DFT results

Compound & Space group & Case & Theory & Remark & Result \\
\hline
N$_{2}$SeTh$_{2}$ & P$\bar{3}$m1 & ε_[1$\bar{1}$00] = +2%, uniaxial & HSE06 & - & computed bandgap 2.39 eV \\
ordered Mg$_{0.25}$Cd$_{0.25}$Zn$_{0.5}$Se & R3m & - & PBEsol & - & atomic volume 24.7 Å³ per atom \\
IrMgScSn & F$\bar{4}$3m & - & r2SCAN & - & atomic volume 17.7 Å³ per atom \\
ordered Mg$_{0.2}$Hg$_{0.8}$S$_{0.2}$Te$_{0.8}$ & I$\bar{4}$m2 & (001)-plane biaxial strain: -0.75% & r2SCAN & without LO-TO splitting & highest-frequency Γ mode without LO–TO splitting 274 cm-1 \\